Calculated properties

AuAg4In(11-20) slab (No. 156), 7.4 Å thick film
functional: LDA
theoretical bandgap: 0.00 eV